First-principles data

Task: estimate the PBEsol on r2SCAN geometries result for Sc diffusion by exchange with a vacancy in NbB₂ in P6/mmm (substituting for Nb, as a complex with a vacant Nb site) (remark: not checked against measurements).
Answer: vacancy–solute binding energy, positive for attraction 0.02 eV

Task: estimate the B3LYP-D4/C-PCM result for the second transition state in the aqueous cleavage of the Si-O bond of Si(CH3)(OH)2-OSi(OH)3 (a cluster model of a low-k organosilicate) by HF with H3PO4 (3 further explicit waters, etchant at 1 mol/L, its parts already together, associative path; at this point: Si-O breaks and H transfer).
Answer: internuclear distance of the scissile Si–O bond to the leaving group 1.925 Å and absolute value of the imaginary frequency 618 1/cm

Q: What does HSE06 on r2SCAN geometries give for carbon-doped BAs (F-43m) with a dopant concentration of 5.7×10²⁰ atoms/cm³ (1.56% of the arsenic replaced) (periodic neutral impurities, r2SCAN lattice of the undoped host, spin-orbit coupling neglected) (remark: this method missed its lab check)?
A: The optical mass m_opt of the pristine host in the rigid-band approximation (RBA) at equivalent hole doping is 0.334 m_0 and the rigid-band unscreened plasma energy of the pristine host at equal hole density is 1.53 eV.

Q: What does r2SCAN+rVV10//rev-vdW-DF2 give for the reaction Al(CH3CH(CH2)CH3)3* → Al(CH3CH(CH2)CH3)2* + CH3CH(CH2)CH3* on Al-terminated RuAl(100) precovered with 1.9 tmm per nm² (1.61 nm² cell, tmm: trimethylenemethane) (remark: the same calculation in rev-vdW-DF2 missed its lab check on clean surfaces' barriers; the clean surface was searched harder than the layer; it binds differently on the clean surface)?
A: The ΔΔE_TS (covered − clean, each vs. gas phase) is 0.80 eV.

Q: What does PBE0-D3(BJ) give for the gas-phase reaction ZrCpCl3 → ZrCl3 + Cp (remark: not checked against measurements)?
A: The reaction entropy at a temperature of 298 K and a pressure of 1 bar is 191 J/(mol K).

Task: estimate the harmonic transition-state theory on optB88-vdW//rev-vdW-DF2 result for the reaction NiCp2* → Ni(cyclo[CCHCHCHCH])(Cp)* + H* on Ni-terminated δ-Ni2Si(100) (axes b < a < c) (remark: the same calculation in rev-vdW-DF2 missed its lab check on barriers; an adsorbate's ring lies on the surface, and has nearly left its metal).
Answer: log10 of the backward rate constant in site⁻¹ s⁻¹ at 300 °C and unit coverages -13.8

Task: estimate the HSE06 on r2SCAN geometries result for an In atom (bonded to 5 O; to 6 O without the defect; 3.16 Å from the defect) at interstitial H (charge -1; as a hydroxyl; nearest metals In at 2.6 Å, In at 2.7 Å, In at 2.7 Å, In at 2.8 Å and In at 2.9 Å) in amorphous indium gallium zinc oxide with an atomic ratio of In:Ga:Zn = 2:3:1 (remark: such values missed their lab check, which had only other elements; a learned potential made the glass; it may ionize in a larger cell; metals trap two of the electrons, and in HSE06 such forms are almost never as stable as charge +1; includes a lasting rearrangement of the glass; the sign means little, as η is near 1).
Answer: C_Q(¹¹⁵In) 188 MHz

Q: What does GGA-PBEsol give for fluorine diffusion along the CSL heterointerface of Cu(111) and β-phase Si₃N₄(0001) (9:1 lattice match, 0° rotation, strains of -0.3% and -0.3% in Si₃N₄) (remark: the same calculation in r2SCAN missed its lab check; an idealized interface)?
A: The ΔE for moving the solute from its most stable bulk Cu site to the segregation site (negative = downhill) is -2.21 eV.

Q: What does CCSD(T) with measured sublimation enthalpies give for the reaction MoH2Cp2(g) + 9 O2(g) → Mo(s) + 8 CO2(g) + 2 CO(g) + 6 H2(g)?
A: The ΔH_298K for the reaction is -37.53 eV.

Task: estimate the r2SCAN on r2SCAN+rVV10 geometries result for a surface O atom (bonded to H and Si, and to Zr of the adsorbate; donating an H bond to Cl; level with the adsorbate-free surface's top heavy atom) beside reacted ZrCl4 (split into Cl3Zr (on O) and Cl (with no bond to the surface)) on Si(111) with a full monolayer of OH in on-top sites (0.87 nm⁻² coverage) (remark: an idealized termination; other products may be lower).
Answer: ground-state partial charge on O from Bader analysis -1.48 e and final-state partial charge on O from Bader analysis, including the charge of the core hole -0.90 e

Q: What does ωB97M-V/C-PCM//B3LYP-D4 give for H₃PO₄-assisted hydrolysis of the Si–O bond in Si(CH₃)₃-OH (a low-k organosilicate cluster model) in aqueous solution (3 additional explicit water molecules, 1 M etchant, associative mechanism) (remark: this method missed its lab check; in ωB97M-V/SMD it lies below a neighboring minimum, so is no barrier from that side)?
A: The ΔG_TS2 (Si-O breaking + H transfer, T = 25 °C, relative to the free reactants) is 81.9 kJ mol⁻¹.

Task: estimate the GGA-PBEsol result for randomly distributed substitutional Si on Ca sites in CaSi in Cmcm (12% of Ca sites, equivalent to 6.2 per 100 total lattice sites) (remark: many defects may have changed form on relaxing).
Answer: rms displacement u_rms of atoms from their lattice sites 0.32 Å and maximum principal strain relative to the perfect crystal at equal volume, in any cell, ±2 percentage points 2.7 %

Q: What does optB88-vdW//rev-vdW-DF2 give for AlHF surface species on a Ni₂Al₃(101̄1) slab with aluminum termination (remark: the same calculation in rev-vdW-DF2 missed its lab check)?
A: The ΔE_form with Al(s) and HF(g) as reference states is -2.40 eV.

Task: estimate the HSE result for Ca on Al's site next to Zn on Al's site in wurtzite AlN in P63mc (charge -1, spin 1/2, about Cs symmetry, nucleus: N with 3 Al at 1.84 to 1.86 Å and 1 Zn at 1.99 Å, 3.08 Å from the atom with the most spin, mean of 2 alike).
Answer: ¹⁴N principal hyperfine coupling constant (smallest in magnitude) 0.12 MHz, ¹⁴N HFC principal value Aii (second largest in magnitude) 0.18 MHz, largest-magnitude principal value of the ¹⁴N hyperfine tensor 4.77 MHz and core contribution to A_iso(¹⁴N) -1.38 MHz

Task: estimate the HSEsol result for C on As's site next to Ga on As's site in zinc-blende GaAs in F-43m (in its lowest form at each charge) (remark: the spin is unsure).
Answer: P_min (q = 0), lowest principal value of the elastic dipole tensor Pij (P > 0 for expansion) -13.4 eV, P2 (q = 0), elastic dipole tensor eigenvalue with P1 ≤ P2 ≤ P3 (positive for expansion) -10.6 eV and P1 in the 0 charge state (elastic dipole principal values ordered P1 ≥ P2 ≥ P3, positive for dilatation of the crystal) -2.6 eV

Task: estimate the rev-vdW-DF2 result for the band of the bend of CH bonded to two C and Ru (mixed with the C-C stretch of CH bonded to two C and Ru; the 3rd highest in wavenumber of 6 such; 2 modes per cell) at the reacting site after the step RuCp2 → Ru(C5H5)* + C5H5* on Cu(111) (clean) (A_cell = 0.9 nm²) (remark: such values missed their lab check in r2SCAN+rVV10; the product may have lower forms).
Answer: harmonic freq. (intensity-weighted avg.) 1034 1/cm

Task: estimate the DFT-LDA result for wurtzite ZnO containing 25 at.% cadmium relative to total cations ((0001) layer biaxially strained by 0%, one Zn₃₆Cd₁₂O₄₈ quasirandom cell, no configurational averaging) (remark: the same calculation in r2SCAN+rVV10 missed its lab check; the gap is narrow, which makes responses unsure).
Answer: high-frequency dielectric constant perpendicular to the c axis 6.52 and electronic dielectric constant along [0001] 6.30

Q: What does r2SCAN molecular dynamics give for a PKA on the O sublattice of InGaZnO₄ (layered, Ga/Zn-ordered structure, axes b < a < c, bonded to 3 In and 1 Zn, 182-atom cell at 0 K, kicked along [0.54 -0.85 1], 38° from pointing at a bonded neighbour, on a line that passes 0.7 Å from the O atom 4.7 Å ahead, one trajectory after a recoil of 18.8 eV)?
A: The number of surviving Ga vacancies is 0.00, the number of surviving In vacancies is 0.00, the number of surviving O vacancies is 1, the number of surviving Zn vacancies is 0.00, the final N_int + N_off-site + N_antisite is 1 and the N_repl (same-species replacements) is 0.00.

Q: What does G0W0@ωB97X-D3(BJ)//ωB97X-D3(BJ) give for gaseous Ge(NHMe)(NEtMe) (name: (ethylmethylamido)(methylamido)germanium)?
A: The binding energy of occupied level 7 counted down from the HOMO, degenerate levels counted once is 13.5 eV, the binding energy of occupied level 8 counted down from the HOMO, degenerate levels counted once is 13.9 eV, the binding energy of occupied level 9 counted down from the HOMO, degenerate levels counted once is 14.8 eV, the binding energy of occupied level 10 counted down from the HOMO, degenerate levels counted once is 14.8 eV, the binding energy of occupied level 11 counted down from the HOMO, degenerate levels counted once is 15.6 eV and the binding energy of occupied level 12 counted down from the HOMO, degenerate levels counted once is 16.5 eV.

Q: What does rev-vdW-DF2 give for solid Mn(C7H11)(CO)3 (C7H11 has SMILES C=C(C)[CH-]C(=C)C) (molecular crystal, space group P21/m, 2 formula units per primitive cell) (remark: this method missed its lab check on differences between like compounds; probably too high, as the crystal has no thermal expansion or disorder)?
A: The sublimation entropy ΔS_sub at 298 K and 1 bar is 204 J/(mol K).

Q: What does r2SCAN ΔSCF on r2SCAN+rVV10 geometries give for a C atom (in C8H23N2Si; bonded to 2 H, N and C; C-N 1.46 Å, C-C 1.52 Å; one of 2 alike) of reacted SiH2(NEt2)2 (turned into C8H23N2Si (with H from the slab, on Ru)) on (0001) surface of ruthenium with every fcc hollow occupied by one hydrogen atom (0.63 nm⁻² coverage) (remark: its lab check passed, but had no case like this; other products may be lower; the hole is probably overscreened in this small cell)?
A: The C 1s binding energy (referenced to the Fermi level, calibrated to one measured line) is 285.95 eV.

Q: What does rev-vdW-DF2//r2SCAN+rVV10 give for the reaction Sn* + 4 F* + 4 Si(CH3)3(OCH3)(g) → Sn vacancy + Sn(OCH3)4(g) + 4 SiF(CH3)3(g) at a top Sn atom (originally bonded to 5 O and 1 F) on surface-fluorinated rutile-type SnO₂(110) with an areal F density of 9.3 nm⁻² (A = 1.29 nm² per surface cell) (remark: r2SCAN+rVV10 missed its lab check on which materials etch; sensitive to the slab's thickness)?
A: The overall reaction energy, normalized per atom removed is 3.79 eV.

Q: What does RPBE on r2SCAN geometries give for Sn at an Mo site in a-Mo₂C (average over sites) (remark: not checked against measurements; a learned potential made the glass; some hops differ from the host atom's; sites were chosen for an easy hop of the host's atom)?
A: The E_bind to an adjacent Mo vacancy (> 0 for attraction) is 0.46 eV.

Task: estimate the ωB97X-D3(BJ) result for gaseous W(CH3C(O)O)F5.
Answer: μ 2.75 D